First-principles data

Sn$_7$Fe$_5$ [I4mm, no. 107] by MACE-MPA-0 (machine-learned potential) => formation enthalpy 0.04 eV/atom
NbRe2S4Se2 [P3m1] by vdW-DF3-opt2 (remark: doubtful: it includes the strain energy of another functional's geometry) => formation enthalpy -0.55 eV/atom
La2Hf2O7 [P21], on the lattice of La2Ti2O7 by GGA-PBEsol => lowest zone-centre optic mode frequency (negative when imaginary) 35.14 1/cm, average electronic part of the relative permittivity 4.903, orientationally averaged refractive index in the long-wavelength limit 2.214
Li$_3$NaK$_8$Sb$_4$ [Imm2, no. 44] by GW (G₀W₀@r2SCAN) => calculated E$_g$ (direct) 1.383 eV